Computed values

Crystal, Symmetry, Case, Theory, Remark, Result
Ti diffusion along the (11-24)[1-100] symmetric tilt grain boundary in hcp Ru, -, -, RPBE, the same calculation in r2SCAN missed its lab check, segregation energy from the energetically most favorable site in bulk ruthenium (negative if exothermic) -0.38 eV
wurtzite AlN co-doped with Ca (16.7% of cation sites) and Ti (16.7% of cation sites), -, "(0001) film at -1% biaxial strain, one quasi-random Al32Ca8Ti8N48 cell, lowest unconstrained path found for polarization reversal in 48 formula units", GGA-PBEsol, not checked against measurements, polarisation switching barrier 58.3 meV per formula unit
clean Ni(111), -, "ordered monolayer of the carboxylic acid C5H10O2 (R-COOH → RCOO* + ½ H2, R = butyl), 3.85 molecules per nm², 1 per cell", rev-vdW-DF2, this kind of calculation missed its lab check, "z_max(molecules) − z_max(uncoated surface), excluding H atoms 6.1 Å"
"binding of C4H6O6 to aqueous [Sb(OH)6]⁻, giving [Sb(C4H4O6)(OH)4]⁻ with release of 2 H2O", -, "ligand, in any protonation state: L-tartrate", r2SCAN-D4/SMD//B3LYP-D4 with 12 explicit outer waters, "not checked against measurements, and ωB97M-V/SMD's mean absolute error on binding constants is 2.5 log units", log K at 25 °C 7.5
unsupported (110) nanosheet of 4 cation layers taken from the Pbcn polymorph of TiO2 (isostructural with α-PbO2), -, "indexed on a 4.5 × 5.5 × 4.9 Å cell, with 2 H2O taken up on each face per 35 Å² cell", LDA on r2SCAN+rVV10 geometries, not checked against measurements; sensitive to the arrangement of H, magnitude of the vacuum-level step across the film 0.01 eV
substitutional Mg on the Ta site 0.9 Å below the N-terminated ε-TaN(10-11) surface, -, -, RPBE on rescaled rev-vdW-DF2 geometries, the same calculation in rev-vdW-DF2 missed its lab check on pure metals, energy to replace one tantalum atom with magnesium using the elemental solids as reservoirs 0.75 eV; segregation energy relative to the equivalent site 3.3 Å below the surface (negative if this site is favored) -1.09 eV
ScAl, Pm-3m, "vacancy-mediated migration of gallium, starting from Ga on Sc's site and a vacancy of Sc, whose lowest pair has Ga moved to Al's site, rich limits set by the pure elements or spontaneous vacancies, ignoring other compounds", PBEsol on r2SCAN geometries, "the same calculation in r2SCAN missed its lab check; the whole cell distorts, so it may depend on the cell's size; an upper bound; diffusion in real samples may be far faster", activation energy for diffusion including vacancy formation in the scandium-rich limit 2.28 eV; activation energy for diffusion including vacancy formation in the aluminum-rich limit 1.34 eV
amorphous ternary oxide containing indium and gallium in a mole ratio of 1 to 2, -, "Ga atom (bonded to 5 O at 1.87 to 2.03 Å), defect-free, quenched sample 7", r²SCAN, such values missed their lab check; a learned potential made the glass, ⁷¹Ga C_Q 11.5 MHz; quadrupole asymmetry parameter η 0.83
EtOH adsorbed on a free monolayer of MoSe2, -, "coverage 0.66 per nm², intact", HSE06-D3//r2SCAN+rVV10, not checked against measurements, adsorption energy E_ads (negative = exothermic) -0.36 eV
beta-Si3N4, P63/m, "Si on N's site next to Si on N's site, charge +1, spin 1/2, on the N site with 3 Si at a mean 1.73 Å and the N site with 3 Si at a mean 1.73 Å, about C3 symmetry, nucleus: N with 3 Si at 1.71 to 1.72 Å, 3.14 Å from the atom with the most spin, mean of 3 alike", r2SCAN on HSE06 geometries, this charge is never the stable one, ¹⁴N quadrupole coupling constant e²qQ/h -1.77 MHz; site spin magnetisation (Voronoi-cell integration) 0.001 electrons
reaction Rh(cod)(Cp)* → Rh(cyclo[CCHCHCHCH])(cod)* + H* on Rh(211) precovered with 7.9 NH per nm², -, "1.78 nm² cell, cod: 1,5-cyclooctadiene", rev-vdW-DF2, this method missed its lab check on clean surfaces' barriers; it binds differently on the clean surface, "transition-state energy relative to that on the clean surface, both referenced to the gas phase 2.65 eV"
zinc-blende SiGe, -, "mercury replacing silicon (Hg(Si)), an ordered alloy, charge -1, spin 1/2, about Cs symmetry, nucleus: Si with 4 Ge at 2.39 to 2.41 Å, 6.15 Å from the atom with the most spin, mean of 2 alike", PBEsol on HSE06 geometries, sensitive to the k-mesh; the isotropic part lacks core polarization, isotropic HFCC of ²⁹Si -10.8 MHz; axial component b of the ²⁹Si hyperfine tensor (A∥ = a + 2b) -3.49 MHz
h-BN, P63/mmc, "O on N's site next to interstitial H, at the measured lattice, charge +1, spin 1/2, about Cs symmetry, nucleus: O with 3 B at 1.47 to 1.55 Å, part of the defect, 2.21 Å from the atom with the most spin", r2SCAN on HSE06 geometries, -, C_Q(¹⁷O) 5.29 MHz; site spin magnetisation (Voronoi-cell integration) 0.038 electrons
HfZrO4, P-1, "beryllium replacing hafnium (Be(Hf)), an ordered alloy", HSE, the host's gap may be too narrow, transition level ε(1+/2+) measured from the VBM 1.23 eV; transition level ε(1+/2+) measured down from the CBM 4.21 eV
YAl3N4, Cm, "barium replacing yttrium (Ba(Y)), an ordered alloy, with the pure elements as reservoirs", HSE, a hybrid suits this metal reservoir poorly; not checked against measurements, midgap formation energy 5.69 eV; most stable charge state with the Fermi level at midgap -1 e; formation energy at the VBM for charge state +1 5.25 eV; formation energy at the VBM for charge state 0 6.18 eV; formation energy at the VBM for charge state -1 7.55 eV
amorphous ternary oxide containing gallium and zinc in a mole ratio of 1 to 2, -, "O atom (bonded to 1 Ga and 2 Zn; 3.44 Å from the defect) at interstitial H (charge +1; as a hydroxyl; nearest metals Ga at 2.4 Å, Zn at 2.4 Å, Zn at 2.5 Å, Zn at 2.9 Å and Zn at 3.0 Å)", LAK on r2SCAN geometries, such values missed their lab check; a learned potential made the glass; includes a lasting rearrangement of the glass, ¹⁷O quadrupolar coupling constant C_Q 4.79 MHz